Computed values

HSE06 on r2SCAN geometries predicts that an O atom (bonded to 1 In, 2 Ga and 1 Zn; to 1 In, 1 Ga and 1 Zn without the defect; 2.47 Å from the defect) at interstitial H (charge -1; as H on metal; nearest metals In at 1.8 Å, Ga at 2.1 Å, Ga at 2.6 Å, Ga at 2.8 Å and Ga at 2.8 Å) in a-InGaZnO₄ (cooling rate 3 K/ps) (remark: such values missed their lab check; a learned potential made the glass; usually not the lowest form at this charge; includes a lasting rearrangement of the glass) has a quadrupole coupling C_Q of ¹⁷O of 1.88 MHz.